When the Vac_O⁰ defect (next to 1 Al, 1 Ga and 2 Mg) in ordered MgGa1.5Al0.5O4 (C2/m) (28 atoms per supercell, pure elements as reference) is calculated with revTPSS (remark: doubtful: it includes the strain energy of another functional's geometry), the E_f is 5.01 eV.

We ran MS-PBEl on WMo2Cr(110) (P4/mmm) (film thickness 8.7 Å) and found that its calculated bandgap energy is 0.00 eV.

When Zr3CoAl3Sn2(10-10) (P-62m) (film thickness 6.0 Å) is calculated with HSEsol (remark: doubtful), the electronic density of states near the Fermi level (within about 0.2 eV) is 0.251 states/eV per atom.

When Y8Ge3PS4 (R-3m) is calculated with DFT-LDA, the electronic density of states near the Fermi level (within about 0.4 eV) is 0.229 states/eV per atom.

When the Ti_Bi defect (3-fold site) in pilsenite (Bi4Te3) (1 out of 16) is calculated with DFT (PBEsol) (remark: doubtful), the energy of substitution is 1.15 eV.

We ran HSE06 hybrid DFT on the N_S defect (next to 4 Cd) in ordered Cd0.8Zn0.2S (I-4) (6.67% N doping) and found that its calculated max. energy gap near E_F is 2.010 eV and its calculated HOMO-LUMO gap is 0.000 eV.

Experiment gives undoped Ca2SnO4 (Pbam) a band gap of 5.05 eV. When the Y_Sn defect in Ca2SnO4 (Pbam) (1 out of 4) is calculated with DD-RSH-CAM, the calculated max. energy gap near E_F is 3.291 eV, the net spin magnetic moment per cell is 1 μ_B and the highest spin moment of any atom is 0.495 μ_B.

We ran DFT (PBEsol) on the Zr_Nb defect in NbWCo4 (P-3m1) (1 out of 6) and found that its energy of substitution is -0.19 eV.

When CoNi2Al2(0001) (R-3m) (film thickness 9.7 Å) is calculated with HSE06 hybrid DFT, the calculated bandgap energy is 0.00 eV.

When La2Cr2CSi2(100) (I4/mmm) (film thickness 4.0 Å) is calculated with r2SCAN meta-GGA, the mean nearest-neighbour (NN) spacing is 2.339 angstrom, the film thickness t from the outermost nuclear positions is 2.759 angstrom and the minimum interatomic distance is 2.024 angstrom.

When Ba2Zn3TlSn4 (P-4m2) is calculated with SOGGA11, the calculated bandgap energy is 0.00 eV.

We ran r2SCAN meta-GGA on the Te_Sb defect in Th3P4-type Th3Sb4 (1 out of 16) (remark: doubtful) and found that its energy of substitution is -0.45 eV.

When substitutional Bi on the Al site (site 3 of 3) in W-Al compound WAl5 (P6_322) (on 1 of 30 sublattice sites) is calculated with SCAN+rVV10, the electronic density of states near the Fermi level (within about 0.4 eV) is 0.230 states/eV per atom.

We ran r2SCAN+rVV10 on Zr substituting for Sc (site 2 of 4) in YSc4InN6 (Pm) (1 in 16) and found that its calculated max. energy gap near E_F is 0.903 eV and its calculated HOMO-LUMO gap is 0.000 eV.

We ran HSE06 hybrid DFT on the (100) surface of Pb4S3Se (Pmmn) (10.5 Å film) and found that its calculated bandgap energy is 0.40 eV.

We ran r2SCAN meta-GGA on Zr8Bi(001) (I4/mmm) (film thickness 6.3 Å) and found that its mean nearest-neighbour (NN) spacing is 3.079 angstrom, its film thickness t from the outermost nuclear positions is 4.562 angstrom and its minimum interatomic distance is 3.042 angstrom.